Computed values

When MgZn3Se2TeS [Cm] is calculated with rev-vdW-DF2 (remark: doubtful: it includes the strain energy of another functional's geometry), the formation energy per atom is -0.8 eV per atom. When Fe8S4Te3Se [I4mm] is calculated with r2SCAN-L (remark: doubtful: it includes the strain energy of another functional's geometry), the formation energy per atom is -0.2 eV per atom.